DFT results

a free-standing (011) film of 8 cation layers cut from polar orthorhombic (Pca21) ZrO2, polar axis c, at +3% biaxial strain, bare, faces named by its polarization as cut
functional: r²SCAN+rVV10
remark: not checked against measurements; the film left that phase as it relaxed, and what it became depends on the search
excess stress per face along the cell's 5.43 Å edge (positive if tensile): -4.99 N/m
excess stress per face perpendicular to the cell's 5.43 Å edge (positive if tensile): 6.99 N/m
magnitude of the shear excess stress per face along the cell's 5.43 Å edge: 0.02 N/m